DFT results

compound, symmetry, case, theory, result
Zr₂NbPd intermetallic, No. 123, "(110)-oriented surface, 7.1 Å thick layer", hybrid DFT (HSE06), density of states N(E) averaged over approximately EF ± 0.2 eV 1.072 states/eV per atom
SrCa₂Au intermetallic, No. 99, "(110)-oriented surface, 10.6 Å thick layer", DFT (PBEsol), density of states N(E) averaged over approximately EF ± 0.2 eV 0.893 states/eV per atom
hafnium titanium antimonide HfTi₂Sb, -, "(001) film, around 8 Å in thickness, indices relative to the ordered structure's axes", DFT (r2SCAN), density of states N(E) averaged over approximately EF ± 0.2 eV 1.199 states/eV per atom
LaCo2As2, I4/mmm, -, WC, density of states N(E) averaged over approximately EF ± 0.2 eV 0.546 states/eV per atom; DOS spin polarization near EF -2.81 %; largest atomic spin magnetic moment 0.790 Bohr magnetons